Compound; Symmetry; Case; Method; Remark; Result
amorphous SiO2 with 4.1 OH/nm²; -; "band of the scissor of CH2 bonded to C and O (mixed with the antisymmetric deformation of CH3 bonded to C; one mode per cell) at the reacting site after the step O-H* + SiMe3(OEt) → O-SiMe2(OEt)* + CH4, lateral cell size 1.5 nm²"; DFT-PBEsol; "not checked against measurements; one small patch, and a learned potential made the glass; the product may have lower forms"; IR intensity per cell from the dynamic dipole normal to the surface 1.3 km/mol
V2N; P-31m; interstitial Zn; DFT-r2SCAN; not checked against measurements; solution energy of Zn relative to bulk Zn 5.22 eV
a-Ga-Zn-O (cation ratio Ga:Zn = 1:2); -; hydroxyl's O at interstitial H (charge +1); LAK ΔSCF on r²SCAN geometries; "a learned potential made the glass; without the cell's charged background, about 0.2 eV higher per unit of positive charge; most sites include a lasting rearrangement of the glass"; "mean O 1s binding energy of 27 sites minus that of all O atoms in the defect-free film 1.46 eV; O 1s BE shift vs. the defect-free film's O mean (lowest of 27 sites) 0.71 eV; maximum ΔEB(O 1s) over 27 sites, referenced to the mean for O in the defect-free film 2.51 eV; ΔBE(O 1s) vs. the defect-free film's O mean, avg. of the 7 sites bonded to 1 Ga + 1 Zn 1.34 eV; ΔBE(O 1s) vs. the defect-free film's O mean, avg. of the 6 sites bonded to 1 Ga + 2 Zn 1.68 eV; O 1s core-level shift (CLS) averaged over the 3 sites with 2 Zn as bonded neighbours and referenced to the mean O binding energy in the defect-free film 0.80 eV"
B2 Nb1; No. 191; interstitial oxygen diffusion, along the fastest axis, which lies in the (001) plane, O2 pressure of 1 bar, dilute-solution approximation, ignoring compound phases; RPBE + harmonic transition-state theory on rescaled r²SCAN geometries and vibrations; "not checked against measurements; the real crystal is probably full of vacancies, unlike this ideal one"; "log₁₀ of the permeability Φ (atoms m⁻¹ s⁻¹) at 100 °C -24.0; log₁₀ of the permeability Φ (atoms m⁻¹ s⁻¹) at 400 °C -5.6; log₁₀ of the permeability Φ (atoms m⁻¹ s⁻¹) at 800 °C 3.0"
hydroxylated (111) surface of bixbyite-type In2O3 with a bridging OH coverage of 3.4 nm⁻²; -; "Zr atom (in C9H17N2Zr; bonded to 2 N and 5 C, and to O of the surface) of the adsorbed product of the step O-H* + ZrCp(NMe2)3 → O-Zr(C5H5)(NMe2)2* + HNMe2, θ = 0.56 nm⁻²"; HSE06 ΔSCF on r²SCAN+rVV10 geometries; "not checked against measurements; the product may have lower forms; less sure for a transition metal in a compound"; Zr 3d5/2 core-level binding-energy shift relative to Zr bonded to 3 N and 5 C in gaseous ZrCp(NMe2)3 0.00 eV
α-Al2O3; R-3c; Ca on Al's site next to N on O's site, charge +1, spin 1/2, about C1 symmetry, nucleus: N with 1 O at 1.42 Å, 2 Al at 1.88 to 1.90 Å and 1 Ca at 2.40 Å, part of the defect and with the most spin; DD-PBE0 on HSE06 geometries; this charge is never the stable one; "isotropic hyperfine parameter A_iso of ¹⁴N 32.7 MHz; ¹⁴N anisotropic hyperfine constant b (A∥ = a + 2b) 35.2 MHz; quadrupolar coupling constant CQ for nitrogen-14 -6.81 MHz; atomic spin population (Voronoi partitioning) 0.617 electrons"
the reaction CO* → C* + O* on Si-terminated ZrSi2(021) (axes c < a < b); -; -; RPBE//rev-vdW-DF2; not checked against measurements; ΔrE for separately adsorbed species -1.42 eV
bilayer of α-In2Se3-type In2Te3 (fourfold side down) in AbBcA CbBaC stacking; -; stacking listed bottom to top, anions in uppercase; HSE06 on r²SCAN+rVV10 geometries; "not checked against measurements; a layer's own planes slip at some shifts, so it may keep its form only by symmetry"; computed band gap 0.31 eV
wurtzite-phase Al0.86B0.14N(0001) layer between two molybdenum (111) contacts held at the same potential; -; abrupt-interface single-domain slab with 8 cation planes, minority cations forming ordered zigzag chains, film lattice imposed in plane on bcc Mo; r²SCAN+rVV10; not checked against measurements; ratio of the out-of-plane polarization in the middle of the film to that of the bulk 99 %
Au at the Ru(0001)/O-terminated α-quartz SiO2(0001) coincidence interface; -; one solute per 0.82 nm² of interface, lattice-matched at 13:4 surface cells with a 13.9° twist, mismatch strain of -0.9% and -0.9% taken up by SiO2; DFT-r2SCAN; "not checked against measurements; an idealized interface, with no sites tried inside the SiO2"; E_seg at the most favorable segregation site, relative to a substitutional site in bulk Ru (negative if bound) -1.11 eV
gaseous Sc(NMe2)3⁻; -; doublet, anion of: tris(dimethylamido)scandium; ωB97X-D3(BJ); -; "Hirshfeld atomic charge of Sc 0.15 e; Hirshfeld charge on each NMe2 ligand -0.38 e; Hirshfeld spin population ρ_spin(Sc) 0.84; net Hirshfeld spin per N(CH3)2 fragment 0.05"
AlH(CH3)2* → Al(CH3)2* + H* on Cl-precovered Al/Ir-terminated IrAl(110) (7.8 Cl/nm²); -; simulation cell of 1.02 nm² in the surface plane; optB88-vdW//rev-vdW-DF2; "this method puts whole depositions too far uphill; an adsorbed state may be short-lived; it may split as it lands"; ΔrE for separately adsorbed species -0.48 eV